Computed values

r²SCAN gives an O atom (neighbours Zn at 2.03 Å (which has 3 O), In at 2.11 Å (4 O), In at 2.19 Å (6 O), In at 2.25 Å (6 O); 2.56 Å from the defect) at interstitial H (charge -1; as H on metal; nearest metals Zn at 1.7 Å, In at 2.0 Å, Zn at 2.5 Å, Ga at 3.1 Å and Zn at 3.1 Å) in amorphous 1:1:2 indium-gallium-zinc oxide (remark: not checked against measurements; a learned potential made the glass; usually not the lowest form at this charge; without the cell's charged background, about 0.2 eV higher per unit of positive charge; with the core hole its sign may differ) an O 1s BE shift (initial state only) vs. mean O BE of the defect-free film of -0.04 eV and an initial-state ΔBE(O 1s) vs. the same atom without the defect of -0.64 eV. RPBE ΔSCF on r2SCAN+rVV10 geometries gives a Si atom (in SiH2; bonded to 2 H, and to 4 Mo of the surface) of the adsorbed product of the step SiH3* → SiH2* + H* (earlier: SiH4 dissociates at its bond to H) on bare Mo(110) surface (coverage 0.89 per nm²) (remark: not checked against measurements; the product may have lower forms) a Si 2p3/2 BE shift from Si with 4 bonded H neighbors in SiH4 vapor (WF of the adsorbate-free surface added) of -3.45 eV.